| Compound | Space group | System | Method | Remark | Result |
|---|---|---|---|---|---|
| monoclinic HfO$_{2}$ (P21/c) | - | in-plane lattice fixed to the polar phase's (011) plane at -3% biaxial strain, most stable orientation of this phase | DFT-PBEsol | not checked against measurements | mean static dielectric constant at fixed strain 19.4; static permittivity normal to the film (at fixed strain, with its long axis at about 45° to the film's normal, its twofold axis in the film's plane and the normal within its acute angle) 17.6; ⟨ε$_{∞}$⟩ 4.93; smallest eigenvalue of the static ε$_{r}$ tensor at zero strain change 15.5; intermediate principal low-frequency dielectric constant at constant strain, ionic plus electronic 19.1; largest principal static relative permittivity ε^S 23.5 |
| an isolated pair of neutral S and Re atoms | - | lowest electronic state found, head-on collision, by centre-of-mass energy | scalar-relativistic LDA | not checked against measurements | apsis of the collision at 300 eV 0.815 angstrom; apsis of the collision at 1000 eV 0.582 angstrom; apsis of the collision at 3000 eV 0.4114 angstrom |
| the aqueous cleavage of the Si-O bond of Si(OSiH3)2(CH3)-OSiH3 (a cluster model of a low-k organosilicate) by water | - | 3 further explicit waters, in pure water, associative path | LC-ωPBE-D3(BJ)/SMD//B3LYP-D4 | this method missed its lab check; in ωB97M-V/SMD it lies below a neighboring minimum, so is no barrier from that side | Gibbs free energy of the second transition state (H transfer) relative to the separated reactants at 25 °C 103.1 kJ/mol |
| polar orthorhombic (Pca21) Hf0.5Zr0.5O2 with Al on 6.25% of the cation sites and Ta on 6.25% of the cation sites | - | (001) film at -2% biaxial strain, one quasi-random Hf14Zr14Al2Ta2O64 cell | r2SCAN+rVV10 | not checked against measurements | mean static dielectric constant at fixed strain 21.5; ε$_{zz}$^S (static, z along the film normal) 23.5; ⟨ε$_{∞}$⟩ 4.89; static relative permittivity ε$_{r}$ along the long axis a at constant strain 18.8; ε$_{22}$^S (static) 22.3; static relative permittivity ε$_{r}$ along the polar c-axis at constant strain 23.5 |
| D023 Al$_{3}$Zr | - | r²SCAN geometry | HSE06 + Boltzmann transport with a constant mean free path | not checked against measurements | transverse orbital magnetoresistance ratio averaged over three axes for field times mean free path of 100 T nm 1.1 %; transverse orbital magnetoresistance ratio averaged over three axes for field times mean free path of 1000 T nm 40 %; relative resistivity change from orbital motion in a longitudinal magnetic field, averaged over three axes at Bℓ = 100 T nm 0.55 %; relative resistivity change from orbital motion in a longitudinal magnetic field, averaged over three axes at Bℓ = 1000 T nm 19 % |
| loss of one H atom from adsorbed CH$_{2}$CCHCCH$_{2}$ to the Al/Rh-terminated RhAl(110) surface, leaving CH$_{2}$CCHCCH* and H* | - | - | harmonic transition-state theory on rev-vdW-DF2 | this method missed its lab check on barriers; the barrier may be far too high, as the path may not begin at the reactant's lowest pose | log10(k$_{1}$/s⁻¹), forward step, T = 200 °C 5.4; log10(k$_{1}$/s⁻¹), forward step, T = 300 °C 6.8; log10(k$_{1}$/s⁻¹), forward step, T = 400 °C 7.8; log10 of the backward rate constant in site⁻¹ s⁻¹ at 300 °C and unit coverages 7.1 |
| NiCl$_{2}$ surface with (10$\bar{1}$4) orientation | - | ligand transfer Cl* + Al(CH3)3 → CH3* + AlCl(CH3)2, which hands CH3 to a top Ni atom (originally bonded to 5 Cl), 1.44 nm² supercell | RPBE//r2SCAN+rVV10 | r2SCAN+rVV10 missed its lab check on barriers; a lower path may exist; its electronic state is in doubt; no saddle was found; the product has a lower form | activation energy from the adsorbed state 0.01 eV; overall energy barrier, desorption included (largest energy rise from any state to any later state) 0.07 eV |
| a-InGaZnO$_{4}$ cooled at a rate of 3 × 10¹² K/s | - | In atom (bonded to 5 O; to 4 O without the defect; 2.88 Å from the defect) at interstitial H (charge -1; as H on metal; nearest metals In at 1.8 Å, Ga at 2.7 Å, Zn at 2.9 Å, Ga at 2.9 Å and In at 2.9 Å) | HSE06 on r2SCAN geometries | such values missed their lab check, which had only other elements; a learned potential made the glass; usually not the lowest form at this charge; includes a lasting rearrangement of the glass | quadrupole coupling constant C_Q of ¹¹⁵In -344 MHz |
| amorphous indium gallium zinc oxide with an atomic ratio of In:Ga:Zn = 4:2:3 | - | O atom (bonded to 2 In and 2 Zn at 2.02 to 2.12 Å), quenched structure 1, no defects | r2SCAN with semicore states | such values missed their lab check; a learned potential made the glass | ¹⁷O quadrupolar coupling constant C_Q 2.30 MHz |
| reaction (MeCp)* + O* → cyclo[C(CH2)CHCHCHCH]* + OH* on Rh(111) | - | - | r2SCAN+rVV10//rev-vdW-DF2 | the same calculation in rev-vdW-DF2 missed its lab check; the barrier may be too low, as DFT didn't follow the whole path; the slab's lower magnetic state isn't used | reaction barrier referenced to the separately adsorbed reactants 1.16 eV |
| dissociation step CH$_{3}$NC(ad) → CH$_{3}$N(ad) + C(ad) on C49-TiSi$_{2}$(021) with silicon termination (unit cell with a < c < b) | - | - | r2SCAN+rVV10//rev-vdW-DF2 | the same calculation in rev-vdW-DF2 missed its lab check | activation energy from the adsorbed reactant 0.82 eV |
| hydrogen interstitial close to the amorphous Al$_{2}$O$_{3}$/amorphous InGaZn$_{4}$O$_{7}$ interface | - | 3.9 Å inside a-InGaZn$_{4}$O$_{7}$ from interface 2, coordinated by 1 O (q = +1) or by 1 In and 1 Zn (q = -1), E$_{F}$ = E$_{V}$ of a-InGaZn$_{4}$O$_{7}$, H$_{2}$ molecule reference | DFT-r2SCAN | one site in one model; not checked against measurements | formation energy of the defect with charge q = 0 2.11 eV |
| H-covered 4H-SiC(0001) with one adatom bound to each topmost Si | - | etch step (*C)3SiH + CH3(g) → (*C)3Si• + CH4(g) (CH3• taking H), cell area 0.98 nm² | r2SCAN+rVV10 | not checked against measurements; on the hexagonally stacked one of this polytype's two terraces | ΔE$_{ads}$ prior to reaction (< 0 when bound) -0.09 eV; ΣE(isolated products) − ΣE(isolated reactants) -0.72 eV; reaction energy ΔE$_{r}$ (free reactants to adsorbed products, desorption excluded) -0.82 eV; desorption energy of the gas-phase product 0.09 eV |
| a-MoO$_{3}$ with 4.1 OH/nm² (Mo native oxide model) | - | inhibitor layer of acetic acid (bound by AcOH + OH* → C2H3O2* + H2O), surface cell area 1.46 nm², 0.7 molecules nm⁻² | r2SCAN+rVV10 | one patch of a glass that a learned potential made | mean O-Mo bond length to the surface 2.21 angstrom; mean Bader charge of the largest adsorbed fragment of a molecule -0.60 e; Δμ$_{z}$ of the cell relative to the uninhibited surface, with z along the outward normal and positive meaning positive end outward 0.33 e Å |
| ordered Hf$_{0.5}$Zr$_{0.5}$O$_{2}$ | P$\bar{1}$ | C$_{i}$, chemically ordered alloy | r2SCAN with HSE06 band edges | a lower state may be missing; a charge may not be stable | 0–0 transition energy for hole capture starting from charge state +1 3.35 eV; relaxation energy for hole capture in charge state +1 1.50 eV; mean phonon energy E$_{ph}$ for capture of a hole by the +1 charge state 76 meV; Huang–Rhys factor (lower bound) for hole capture in the +1 charge state 19.8; classical barrier ΔE$_{b}$ for non-radiative hole capture in the +1 charge state 0.57 eV; luminescence band width at room temperature for capture of a hole by the defect with charge +1 0.84 eV |
| WSi$_{2}$ | - | [1$\bar{1}$0] step on the (110) surface, C11b structure, unreconstructed, one layer high, from the vicinal (1 1 -1) surface with terraces 7.8 Å wide, second lowest-energy edge termination in PBEsol at midway chemical potentials, whose least coordinated atom is Si with 5 neighbours, stoichiometric, for the Si atom with 5 neighbours within 3.13 Å | DFT-PBEsol | - | displacement Δz from the ideal bulk site along the outward normal of the vicinal surface 0.14 angstrom; mean bond-length relaxation (d − d$_{bulk}$)/d$_{bulk}$ 0.0 % |
| α-cristobalite SiO2(101) with 4.9 single silanols per nm² | - | reaction O-SiH2(NEt2)* + NH3 → O-SiH2(NH2)* + HNEt2 (co-reactant's ligand exchange; following O-H* + SiH2(NEt2)2 → O-SiH2(NEt2)* + HNEt2; the grafted Si is bonded to one O of the surface), 1.63 nm² cell | r2SCAN+rVV10 | the saddle covers only part of the step | ΔE$_{ZPE}$ of the intrinsic activation barrier (adsorbed state → TS) 0.05 eV; ZPE correction to the apparent activation barrier, measured from the separated reactants 0.14 eV |
| bare TiN (100) substrate | - | surface Ti atom (bonded to 5 N, and to O of the adsorbate; 0.2 Å above the adsorbate-free surface's top heavy atom) beside intact adsorbed acetone, coverage 0.86 × 10¹⁴ cm⁻² | PBEsol ΔSCF on r2SCAN+rVV10 geometries | its lab check passed, but had no case like this | Ti 2p3/2 core-level shift with respect to the substrate line 0.65 eV |
| one Mo atom on free-standing pristine monolayer 1H-NbS2 | - | - | r2SCAN+rVV10 on rev-vdW-DF2 geometries | not checked against measurements; noisy, as this method makes the sheet falsely magnetic | energy barrier for passing through the monolayer from the landing site 2.19 eV; out-of-plane migration barrier through the layer, starting at the deepest site 2.40 eV |
| Ce in place of Hf at the 180° domain wall on (010) in polar orthorhombic (Pca21) HfO2 | - | with the tetragonal pattern kept and the polar layers in register, charge 0, defect at (0, 0, 0) of the non-polar parent's cell, one defect per 53 Å² of wall | PBEsol on r2SCAN+rVV10 geometries | not checked against measurements | binding energy of the defect to the domain wall, positive for attraction 0.252 eV; magnitude of the defect energy difference between the two domains 0.001 eV |
| hexagonal GaN | - | interstitial Zr diffusion, path: the lowest for long-range travel within one plane, charge +2 | DFT-r2SCAN | a doubtful electronic state; not checked against measurements | barrier height for migration 1.68 eV |
| GaP | F$\bar{4}$3m | undissociated 60° dislocation, Burgers vector 1/2⟨110⟩, line along ⟨110⟩, glide plane (111), core structure: glide set, with a 5/7 ring and a single period, dipole array with cores 19 Å apart | DFT-r2SCAN | not checked against measurements | θ$_{min}$ at the P core 85 degrees; upper limit of the bond-angle range at the P core 137 degrees; lowest Voronoi volume change per atom with respect to the bulk, P core -7.8 %; maximum Voronoi volumetric strain of an atom at the P core, relative to bulk 10.9 % |
| fourth transition state in the aqueous cleavage of the Si-O bond of SiF3-OAs(OH)2 (a cluster model of arsenic-doped oxide) by water (helped by H3PO4) | - | 3 further explicit waters, etchant at 1 mol/L, associative path; at this point: Si-O breaks | B3LYP-D4/C-PCM | - | length of the Si–O bond to the leaving group 2.410 angstrom; magnitude of the imaginary wavenumber 48 cm-1 |
| the gas-phase dissociative ionization e⁻ + ZnMe(OPh) → Zn(OPh) + CH3⁺ + 2 e⁻ | - | - | PBE0-D3(BJ)//ωB97X-D3(BJ) | not checked against measurements | reaction threshold energy from thermochemistry at 0 K 13.14 eV |